First-principles data

| Compound | Symmetry | System | Theory | Remark | Relaxation volume in a 216-site supercell [Å^3] | Nearest defect atom–Si distance [Å] | Q<sub>Bader</sub>(Cl), defect atom [e] |
|---|---|---|---|---|---|---|---|
| TiSi<sub>2</sub> | Cmcm | Cl<sub>i</sub> defect | r²SCAN | a host atom left its site as it relaxed | 30.5 | 2.12 | -1.10 |